non-crystalline TeO2, reaction Te-O + NH3 → Te-NH2 + H-O of one molecule with one Te-O bond, attack at the Te of one TeO4 unit, 1.99 Å bond taken as typical, leaving O shared by 2 Te with a bridging angle of 123° | PBE0-D3(BJ) on r2SCAN+rVV10 geometries (remark: a learned potential made the glass) | computed gap of the cell at Γ (before the molecule comes): 4.59 eV | computed gap of the cell at Γ (with the molecule beside it, before it reacts): 4.38 eV
reactant complex of the gas-phase reaction MoH2Cp2 + Si(OCH3)(OSiH3)3 → MoH2(CH3O)Cp + Si(OSiH3)3(cyclo[CHCHCHCHCH]), singlet; second reactant: a molecular model of a methoxy group; surface modeled: silica | ωB97M-V//ωB97X-D3(BJ) (remark: not checked against measurements) | enthalpy at 298 K relative to the separated reactants: -32.5 kJ/mol
IrAl [Pm-3m], Si randomly substituted for Al, c = 6.1/100 per lattice site, or 12% relative to Al sites only, static ions, directional average | LDA + Kubo-Greenwood on PBEsol geometries (remark: the extrapolation to zero broadening is over 20% unsure; unreliable and perhaps mostly an artifact, as the method gives even the perfect crystal a sizable resistivity; a cell changed shape, which a film might not allow) | residual resistivity: 4.4 μΩ cm | residual resistivity per defect concentration: 0.72 μΩ cm per % of sites
OSG network (SiCOH) of composition Si32C16O48H32 whose bridging units are 25% CH2, reaction Si-O + H2S → Si-SH + H-O of one molecule with one Si-O bond, after reaction at a typical 1.62 Å bond between the Si under attack (4 O neighbors) and the leaving O (2 Si neighbors, bond angle 136°) | r2SCAN+rVV10 (remark: the glass is a bond-switching model) | distance from the attacked Si to the leaving O: 2.13 Å | distance from the attacked Si to the molecule's S: 2.16 Å | distance from the molecule's S to the transferred H: 3.46 Å | distance from the leaving O to the transferred H: 0.98 Å
oxygen interstitial (O_i) in amorphous In-Ga oxide with In:Ga = 2:1, at a site where it rests at charge 0 as a peroxide ion, with O bonded to Ga at 2.14 Å, In at 2.24 Å, In at 2.44 Å, and O bonded to Ga at 2.05 Å, In at 2.23 Å, In at 2.40 Å, In at 2.63 Å, Fermi level at the conduction band minimum, against ½O2 | HISS (remark: a learned potential made the glass; not checked against measurements, and a related check on crystals missed; a single hole may be bound too weakly; one site in one model; a lower form of another sort isn't counted) | formation energy (charge -1): -0.37 eV
monoclinic ZrO2 [P21/c], W on Zr's site, charge +1, spin 1/2, about C1 symmetry, nucleus: Zr with 7 O at 2.04 to 2.27 Å, 3.33 Å from the atom with the most spin | PBEsol on HSE06 geometries (remark: hardly checked against measurements for such a metal; the isotropic part lacks core polarization) | axial ⁹¹Zr hyperfine coupling b (A∥ = a + 2b): -0.63 MHz
the gas-phase protolysis SiH3N(CH3)2 + PH3 → PH2SiH3 + HN(CH3)2 | transition-state theory with Eckart tunneling on r2SCAN-D4//ωB97X-D3(BJ) (remark: the same calculation in ωB97M-V missed its lab check on rates) | log10 of the rate constant in cm³ molecule⁻¹ s⁻¹ (100 °C, high-pressure limit): -30.8 | log10 of the rate constant in cm³ molecule⁻¹ s⁻¹ (200 °C, high-pressure limit): -27.1 | log10 of the rate constant in cm³ molecule⁻¹ s⁻¹ (300 °C, high-pressure limit): -24.8 | log10 of the rate constant in cm³ molecule⁻¹ s⁻¹ (400 °C, high-pressure limit): -23.1
dissociation of adsorbed CO into adsorbed C and O atoms on the Si/Ti-terminated Ti5Si3(0001) surface | harmonic transition-state theory on r2SCAN+rVV10//rev-vdW-DF2 (remark: the same calculation in rev-vdW-DF2 missed its lab check on barriers; run without spin, with rev-vdW-DF2's change with spin added; the program warned about an electronic state; an adsorbed atom has sunk below the surface) | log10 of the backward rate constant in s⁻¹ (300 °C, per site at unit coverages): -40.8
near-interface trivalent germanium (two Ge back bonds, one O back bond), GeO2 on Ge(001), 0.9 Å into the Ge from interface 1, total charge 0, reaction: among the atoms of Ge-Cl + H2O, a step that breaks Ge-Cl and O-H and forms Ge-O, Ge-Cl, Ge-O and O-H | RPBE (remark: one path at one site in one model; a more direct path may be much lower; may include a change elsewhere in the stack; more than one step, with one saddle converged; not checked against measurements) | energy of the transition state relative to the neutral passivated site alone and H2O in the gas: 1.07 eV
aluminum and hydrogen co-doped monoclinic HfO2 (P21/c) with cation-site and anion-site dopant fractions of 3.12% and 1.56% respectively, zero pressure, one Hf31AlO63H SQS | DFT-PBEsol | mean static permittivity (at fixed strain): 17.9 | lowest principal static permittivity (at fixed strain): 14.7 | middle principal static permittivity (at fixed strain): 18.6 | highest principal static permittivity (at fixed strain): 20.3
zinc-blende InP [F-43m], Re on In's site, in its lowest form at each charge | DFT-HSE06 | isotropic principal value of the elastic dipole (positive if it expands the crystal) (charge +1, Fermi level at the valence band top): -5.0 eV
single-layer α-In2Se3-structured Ga2S2Se with atomic planes S/Ga/S/Ga/Se from the bottom up, optimized from a polar initial structure, lower metal tetrahedrally and upper metal octahedrally coordinated | HSE06 on r2SCAN+rVV10 geometries (remark: not checked against measurements) | out-of-plane 2D polarization (positive upward): -11.99 pC/m | electrostatic potential step (vacuum above minus below): -1.354 V
near-interface As dangling bond back-bonded to three Ga atoms in HfO2/GaAs(110), 1.2 Å into the GaAs from interface 2, the lower (110) face of GaAs against HfO2, total charge 0, reaction: among the atoms of As• + HCl, a step that breaks As-H, Hf-Cl and Hf-Cl and forms As-Cl, Hf-H and Hf-H | LC-ωPBE (remark: one path at one site in one model; a more direct path may be much lower; not checked against measurements) | energy of the transition state relative to the neutral dangling bond alone and HCl in the gas: 2.44 eV
reaction Ni(dmap)2* → Ni(CH3N(CH3)CH2C(CH3)O)(dmap)* + H* on Ni/Si-terminated NiSi(111) precovered with 5.2 Cl per nm², 1.54 nm² cell, dmap: 1-dimethylamino-2-propoxide | r2SCAN+rVV10//rev-vdW-DF2 (remark: the same calculation in rev-vdW-DF2 missed its lab check on clean surfaces' barriers; the layer rearranges into a higher form than its reference, and a lower one may exist; the search may have missed a lower arrangement of the layer; it binds differently on the clean surface) | energy of the transition state less that on the clean surface, both relative to the gas: 1.83 eV
CNH* → CN* + H* on the Al-terminated Ni2Al3(10-11) surface | rev-vdW-DF2 | N-H distance in the transition state (breaking bond): 1.52 Å | magnitude of the transition state's imaginary frequency (rigid slab): 1091 cm-1 | net Bader charge on the adsorbate in the transition state: -2.23 e | zero-point correction to the forward barrier: -0.17 eV
oxygen vacancy in amorphous mixed In–Y oxide, metal ratio In:Y = 5:1, Fermi level at the conduction band minimum (CBM), statistics over 8 possible electron trap sites | HSE06 (relaxed in HSE06) (remark: a learned potential made the glass; not checked against measurements) | share of sites whose stable charge is +2: 88 % | share of sites whose stable charge is 0: 12 %